Computed values

K2ZnMnCl6 (R-3) was studied in r2SCAN+U shifted to the HSE06 gap, where its long-wavelength index of refraction equals 1.77, its high-frequency relative permittivity equals 3.12, its real part of the complex refractive index at 589 nm equals 1.80, its double refraction at long wavelengths equals 0.008, its birefringence at 589 nm equals 0.008 and its Abbe number Vd equals 34.

tetragonal Sc3Ru4Ga (P4/mmm, no. 123) was studied in r²SCAN, where its free-carrier plasma energy without interband screening equals 6.11 eV, its smallest principal Drude plasma energy ħω_p equals 5.54 eV, its ħω of the lowest plasmon equals 11.68 eV, its solar absorptance of an opaque sample equals 41 %, its light transmittance τv of a 10 nm layer equals 38 % and its spectral extent of optical hyperbolicity equals 0.00 eV.